Computed values

Mg₃WO₆ (R3)
functional: r²SCAN+U, harmonic
lowest optical phonon frequency at Γ from r2SCAN+U (negative if imaginary): 194 1/cm
r2SCAN+U maximum zone-center phonon frequency without the nonanalytic correction: 821 1/cm
lowest phonon frequency at cell-doubling wave vectors (r2SCAN+U, negative if imaginary): 102 1/cm
lowest phonon frequency ω_min in r2SCAN+U (negative if imaginary, otherwise set to 0): 0 1/cm
upper limit of the r²SCAN+U phonon spectrum: 834 1/cm
mean phonon wavenumber at the r²SCAN+U level: 398 1/cm

SiB (P6₃/mmc)
functional: time-dependent r²SCAN
position of the main maximum of −Im(1/ε) in TD-DFT: 21.0 eV

BaPb₄O₅ (P4/n), (001) slab
functional: r2SCAN meta-GGA
IP: 3.94 eV

Zr₅Cu₄ (I4/mmm), (100) slab
functional: r2SCAN meta-GGA
WF: 3.95 eV

Ba2Ca3Cu4HgO10 (P4/mmm)
functional: Boltzmann equation in r²SCAN+U
remark: without scattering by spins
lattice thermal conductivity anisotropy κ_max/κ_min at 300 K (r2SCAN+U): 2.8
lowest directional κL at 300 K (r²SCAN+U): 1.67 W m⁻¹ K⁻¹
κl,avg (300 K, phonon BTE, r2SCAN+U): 3.68 W m⁻¹ K⁻¹

Sc₂S₃ (scandium(III) sulfide) (C2/m), temperature: 300
functional: Boltzmann equation in the hybrid HSE06
average κL at 300 K (HSE06, BTE): 5.04 W m⁻¹ K⁻¹
HSE06 Boltzmann-transport lattice thermal conductivity κl along the poorest-conducting direction at 300 K: 2.50 W m⁻¹ K⁻¹
anisotropy factor κ_lat(max)/κ_lat(min) at T = 300 K from the BTE with the HSE06 hybrid functional: 3.15
average phonon broadening relative to mode frequency at 300 K from the BTE with the HSE06 hybrid functional: 1.41 %
coherence (tunnelling) conductivity normalised to total κL at 300 K (HSE06 + BTE): 8.51 %

MgZn2In9As3Se12 (P1)
functional: r²SCAN+rVV10
computed E_gap: 1.37 eV

Cs₆ZnTl₆Ge₆ (R3̄), (101̄1) slab
functional: DFT (PBEsol)
surface formation energy: 0.13 J/m^2

BeWO₄ (beryllium tungstate) (P4̄3m)
functional: r²SCAN+U
shear modulus μ: 76 GPa
E-modulus: 198 GPa

CuB₃P₂S₂ (P4̄m2)
functional: HSE06 hybrid DFT
computed smallest valence-to-conduction band separation at the same k-point: 1.21 eV
density: 3.56 g/cm^3
decomposition energy (negative if stable): 65 meV atom⁻¹

BiAsO₂S (P2₁/c)
functional: r²SCAN+D4
density: 6.24 g/cm^3
decomposition energy (negative if stable): 52 meV atom⁻¹

CdZnAs₄ (F222)
functional: r²SCAN with independent particles and HSE06's gap, at long wavelengths
static birefringence Δn (IPA): 0.097
static refractive index in the independent-particle approximation: 3.60

Nb₂MoTc₂ (P4mm)
functional: r2SCAN meta-GGA
shear modulus μ: 122 GPa
E-modulus: 315 GPa

Al₄As₂S₃ (Pca2₁)
functional: r2SCAN meta-GGA
shear modulus μ: 31 GPa
E-modulus: 76 GPa

PtTiO₄ (P2₁/m)
functional: r2SCAN meta-GGA
average volume per atom: 11.5 A^3/atom

La₃GaO₆ (R3̄)
functional: DFT (PBEsol)
computed smallest valence-to-conduction band separation at the same k-point: 3.71 eV